First-principles data

* Pb3SnSe2Te2 (space group Pmmm): rSCAN (remark: doubtful: it includes the strain energy of another functional's geometry) E_f -0.48 eV per atom
* Ni₃Rh₅ (space group Cmm2): PET-OMat-S (machine-learned potential) E_f 0.04 eV per atom
* hafnium germanate (HfGeO₄) (space group P4̄m2): r2SCAN E_f -2.61 eV per atom
* V₂K₄O₅ (space group C2/c): PBE+U E_f -2.00 eV per atom
* SnMgO₂ (space group P4mm): PBE+D3 E_f -1.86 eV per atom
* TiSnTe (space group P3m1): WC (remark: doubtful: it includes the strain energy of another functional's geometry) E_f -0.34 eV per atom
* wurtzite carborundum, initial structure: wurtzite: PBEsol E_f -0.27 eV per atom [measured: SiC (phase not stated): formation enthalpy -65.3 kJ/mol (298 K)]
* AlGaN₂ (space group Pmn2₁): PBE (remark: doubtful: it includes the strain energy of another functional's geometry) E_f -0.93 eV per atom
* Al₂Mo₂CN₃ (space group P3m1): PBE E_f -0.27 eV per atom
* YAH (yttrium monoaluminate): PBE E_f -3.23 eV per atom [measured: YAlO3 (perovskite, Pnma): formation enthalpy -1813.4 kJ/mol (298 K)]
* Nb5C2N3 (space group R-3m): PET-OMat-S (machine-learned potential) E_f -0.76 eV per atom
* MoWNbS₆, sheet: PBEsol (remark: doubtful: it includes the strain energy of another functional's geometry) E_f -0.99 eV per atom
* MoWSe₂Te₂ (space group P3m1): r²SCAN+D3(BJ) E_f -0.41 eV per atom
* PtTiSSe₃ (space group P3m1): r2SCAN (remark: doubtful: it includes the strain energy of another functional's geometry) E_f -0.88 eV per atom
* CoGaAl (space group F-43m): PBEsol E_f -0.23 eV per atom
* Ga₂PbO₄ (space group Ama2): PBE E_f -1.67 eV per atom
* BiSbSeTe2, sheet: LDA (remark: doubtful: it includes the strain energy of another functional's geometry) E_f -0.18 eV per atom
* InGa2Al3N6 (space group Cm): PET-MAD-S 1.6 (machine-learned potential) E_f -1.03 eV per atom
* Na9Sn4 (space group Cmcm): PBEsol E_f -0.20 eV per atom
* SnSTe (space group R3m): PBEsol E_f -0.05 eV per atom
* Ni₂AuAgO₄ (space group P6₃/mmc): PBE+U E_f -0.84 eV per atom
* Sc₄Te₃Se₃, sheet: PBEsol (remark: doubtful: it includes the strain energy of another functional's geometry) E_f -1.44 eV per atom
* Ta2NbP3 (space group P3m1): LDA (remark: doubtful: it includes the strain energy of another functional's geometry) E_f -0.11 eV per atom
* AlScLa₂O₆ (space group P4/mmm): SevenNet-l3i5+D3(BJ) (machine-learned potential) E_f -3.41 eV per atom
* CrCuAs (space group P-62m): r2SCAN (remark: not the ground state; doubtful: it includes the strain energy of another functional's geometry) E_f -0.13 eV per atom
* Zr₂MgN₃I (space group P4/mmm): PBEsol E_f -1.35 eV per atom
* Cd₃Ni₃Se₄ (space group Pm): PET-OMat-S (machine-learned potential) E_f -0.21 eV per atom
* NbTaZnO₆ (space group P4₂nm): PBEsol E_f -2.54 eV per atom
* Pt2S2SeTe (space group C2/m): LDA (remark: doubtful: it includes the strain energy of another functional's geometry) E_f -0.39 eV per atom
* CdZn2Te3 (space group Cm), Cm order with 39% unlike pairs: PBE E_f -0.44 eV per atom
* Hf5CN4 (space group R-3m): PET-MAD-S 1.6 (machine-learned potential) E_f -1.78 eV per atom
* SnZrPb₂O₆ (space group P4/mmm): LDA E_f -2.26 eV per atom